crystal; space group; case; functional; remark; result; experimental value
Al2 Mg6 Sr1; P4/mmm, tetragonal; biaxial ε∥ = +0.75%, (001) plane; r²SCAN; -; out-of-plane strain ε⊥ for the (001) orientation -0.861 %; -
Fe3Si4; C2/m; spins ferromagnetic; DFT-LDA; -; theoretical energy band gap 0.00 eV; -
SnZn4S3Se2; Imm2; -; r²SCAN+SOC; doubtful: it includes the strain energy of another functional's geometry; formation energy from the elements -0.72 eV atom⁻¹; -
C1 Ge13 Si2; P3m1, trigonal; biaxial ε∥ = +2%, (0001) plane; rMS-RPBEl; -; average DOS within approximately ±0.4 eV of the Fermi level 0.066 states/eV per atom; -
YZr8; P6/mmm; on the lattice of ScZr8; r²SCAN+SOC; -; average DOS within approximately ±0.2 eV of the Fermi level 0.628 states/eV per atom; -
Ba3 Mo1 Se6; C2/m, monoclinic; -; r²SCAN; -; average DOS within approximately ±0.2 eV of the Fermi level 0.322 states/eV per atom; -
Co2 Ni1 Pt1; P4/mmm, tetragonal; -; EAM (force field); -; "elastic stiffness constant C44 91.07 GPa; VRH Poisson's ratio 0.366; vL (polycrystal) 4.571 km/s; transverse elastic wave velocity in the polycrystal 2.102 km/s; Debye temperature derived from elastic moduli 310.4 K"; -
C1 K1 N1; R3m, rhombohedral; under 5 GPa; HSE; -; "a 5.021 Å; c 6.868 Å; crystallographic density Dx 2.163 g/cc; average nearest-neighbor distance 1.703 Å; minimum first-shell distance around K 2.772 Å; first-shell K bond distance (max.) 2.968 Å"; C1 K1 N1 (cubic, Fm-3m) at ambient pressure: density = 1.52 g/cm³ (298 K)
In3Al2P5; R3m; -; optPBE-vdW; -; me* 0.11 m0; -
Ge3 Rb2 Te5; C2/m, monoclinic; -; HSE; -; theoretical minimum direct band gap 0.408 eV; -
HfCr3C2N2; R-3m; -; r²SCAN; "not the ground state; doubtful"; bulk modulus K 239 GPa; -
Sr3Cu2Zn2Sb4; P-3m1; -; HSEsol; -; theoretical energy band gap 0.00 eV; -
Pt6InAl; P4/mmm; -; PET-OMat-S (machine-learned potential); -; volume per atom 15.8 Å3/atom; -
AuAlSiSe4; I-4; -; r²SCAN; -; me* 0.19 m0; -
C1 O1 Zr3; R-3, rhombohedral; -; MS0; -; volume per atom 14.9 Å3/atom; -
Cu1 La2 Ni1; Amm2, orthorhombic; -; r²SCAN; -; "average DOS within approximately ±0.2 eV of the Fermi level 0.941 states/eV per atom; average vF 3.247 10⁵ m/s; total energy with respect to the P21/m structure 7.75 meV per atom"; -